Simulation summary

Crystal, Symmetry, Case, Theory, Calculated band gap [eV], measured
beta-Ga2O3, C2/m, +2% biaxial strain in the (100) plane, HSE06@PBE, 3.9, "unstrained Ga2O3 (β, C2/m): band gap 4.8 eV (298 K)"